- amorphous InGaZnO$_4$ with a low mass density of 4.75 g cm⁻³, 5 non-hydroxyl O atoms (those within 4 Å of the defect) at interstitial H (charge -1; as a hydroxyl; nearest metals Ga at 2.6 Å, In at 2.9 Å, In at 3.0 Å, Ga at 3.8 Å and Zn at 3.8 Å): r2SCAN (remark: not checked against measurements; a learned potential made the glass; metals trap two of the electrons, and in HSE06 such forms are almost never as stable as charge +1; without the cell's charged background, about 0.2 eV higher per unit of positive charge) mean O 1s binding energy shift in the initial-state approximation, relative to the same atoms without the defect -0.33 eV
- isolated Fe⁰–Xe⁰ atom pair, lowest electronic state found, classical scattering, repulsive part of the potential, vs. center-of-mass energy: scalar-relativistic CCSD(T) (remark: not checked against measurements; a point of its curve is missing; less sure, as one determinant describes the pair poorly) elastic momentum-transfer cross section Q$_m$ at 100 eV 4.55 Å², elastic momentum-transfer cross section Q$_m$ at 300 eV 2.83 Å², elastic momentum-transfer cross section Q$_m$ at 1000 eV 1.52 Å²
- reaction Ir(EtCp)(cod)* → Ir(cyclo[C(CHCH3)CHCHCHCH])(cod)* + H* on Ir(211), cod: 1,5-cyclooctadiene: harmonic transition-state theory on rev-vdW-DF2 (remark: this method missed its lab check on barriers) log10 of the forward rate coefficient in s⁻¹ at 200 °C 6.5, log10 of the forward rate coefficient in s⁻¹ at 300 °C 7.7, log10 of the forward rate coefficient in s⁻¹ at 400 °C 8.6, log10(k$_{rev}$/s⁻¹) at 300 °C, per site at unit coverages -2.2, reactive sticking coefficient at 300 °C (log10) 0.0
- 4H-SiC, Ti in an interstitial position, total magnetic moment 0 μB for q = +4 and 1 μB for q = +3: HSE06 (remark: an unsure charge correction; such values missed their lab check) relaxation energy in charge state +4, from the equilibrium geometry of charge state +3 0.45 eV, mean number of phonons emitted (Huang–Rhys factor) on relaxing in charge state +4 from the charge +3 geometry 8.2, effective phonon energy at charge +4, +4/+3 configuration coordinate 48 meV, relaxation energy in charge state +3, from the equilibrium geometry of charge state +4 0.47 eV, mean number of phonons emitted (Huang–Rhys factor) on relaxing in charge state +3 from the charge +4 geometry 8.4, effective phonon energy at charge +3, +4/+3 configuration coordinate 49 meV
- the reaction RuO4* → RuO3* + O* on Ru(0001) precovered with 11.8 Si per nm², 1.02 nm² cell: harmonic transition-state theory on r2SCAN+rVV10//rev-vdW-DF2 (remark: the same calculation in rev-vdW-DF2 missed its lab check on clean surfaces' barriers; it may split as it lands; the layer has a lower arrangement that the search missed; the barrier may be too high, as the path starts above the reactants' lowest state; the saddle has no imaginary mode on a rigid slab; the surface itself rearranges; the layer rearranges into a lower form than its reference; may be too fast, as any rise to the separated fragments isn't counted) log10 of the forward rate coefficient in s⁻¹ at 200 °C 10.4, log10 of the forward rate coefficient in s⁻¹ at 300 °C 10.9, log10 of the forward rate coefficient in s⁻¹ at 400 °C 11.2
- the gas-phase ion-pair formation e⁻ + P(OEt)2 → P(OEt)⁻ + OEt⁺ (rearranged) + e⁻: r2SCAN-D4//ωB97X-D3(BJ) (remark: not checked against measurements) thermodynamic threshold (T = 0 K) 9.18 eV
- gas-phase dissociative electron attachment e⁻ + Ir(allyl) → Ir⁻ + allyl: ωB97M-V//ωB97X-D3(BJ) (remark: not checked against measurements; includes a large, rough spin-orbit shift) thermodynamic threshold (T = 0 K) 1.52 eV
- the gas-phase dissociative ionization e⁻ + TiCp(NMe2) → Ti(NMe2) + Cp⁺ + 2 e⁻: PBE0-D3(BJ)//ωB97X-D3(BJ) (remark: not checked against measurements; a ground state's spin is unsure) thermodynamic threshold (T = 0 K) 12.50 eV
- wurtzite GaN with 16.7% Y on the cation sublattice, film orientation (0001), +3% biaxial strain, Ga$_{40}$Y$_8$N$_{48}$ simulation cell, one quasi-random structure: r2SCAN+rVV10 density 5.687 g/cc, effective polar-mode frequency perpendicular to the c-axis 478 1/cm, effective polar phonon frequency for E ∥ c 427 1/cm
- clean GaN(0001)-(2×2) with Ga adatoms, neutral In atom on Ga's site, 1.05 nm² slab cell: r2SCAN+rVV10 Bader charge of the In atom (in an adatom's place) 0.10 e, Bader charge of the In atom (in the top atomic layer (a site that bears an adatom)) 0.89 e, Bader charge of the In atom (in the top atomic layer (a threefold site)) 1.34 e, Bader charge of the In atom (in the third atomic layer) 1.56 e, Bader charge of the In atom (in the fifth atomic layer) 1.58 e
- Si in No. 227, sheared along [110] on (001), cell otherwise free to relax: r2SCAN shortest Si–Si bond length at peak stress among bonds present in the unstrained crystal 2.27 Å, length of the longest original Si–Si bond at the stress maximum 2.51 Å
- amorphous SiO2 with 4.1 Si-CH3 per nm², etch step (*O)2Si(CH3)2 + HF(g) + HF(g) → (*O)2SiF(CH3) + CH4(g) + HF(g) (HF replacing CH3, with a second HF as the proton's relay), at the Si that starts bonded to O at 1.64, O at 1.65, C at 1.84 and C at 1.85 Å, whose 1.85 Å bond breaks, 1.45 nm² cell: HSE06-D3(BJ)//r2SCAN+rVV10 (remark: may include the release of crowding strain; one patch of a glass that a learned potential made; one site of one small amorphous model) calculated gap between the highest occupied and lowest unoccupied levels of the thin slab, surface states included, after the step and loss of any gaseous product 7.45 eV, top of the slab's occupied states relative to vacuum at the end of the step, with any evolved gas removed -8.58 eV, lowest unoccupied energy level of the slab relative to vacuum after the reaction step and removal of any gaseous product -1.13 eV